DFT results

Within N12, ordered In3Se0.5S0.5 in No. 10 (remark: doubtful: it includes the strain energy of another functional's geometry) is found to have an enthalpy of mixing ΔH_mix from the R-3m end members In3Se and In3S of 5.548 meV atom⁻¹.